Simulation summary

The reaction O-H* + SiCl4 → O-SiCl3* + HCl on amorphous SiO2 film surface with an areal OH density of 4.1/nm² (A = 1.45 nm² per cell) was studied in r2SCAN+rVV10 (remark: one patch of a glass that a learned potential made; the slab has a lower form), where its TS imaginary frequency (lower bound) equals 45 cm-1 and its ΔZPE‡ relative to the separated reactants equals -0.02 eV. The etch step (*Ge)2(*GeH)SiF + HF(g) + H2O(g) → (*Ge)2SiF2 + *GeH2 + H2O(g) (HF breaking the Si-Ge dimer bond, with H2O as the proton's relay; Ge in place of three of the site's Si neighbours) on Si(100) 2×1 with both atoms of every dimer bearing one H (surface area of 1.18 nm² per cell) was studied in r2SCAN+rVV10 (remark: the saddle covers only a later part of the step), where its minimum possible magnitude of the TS imaginary frequency equals 321 cm-1.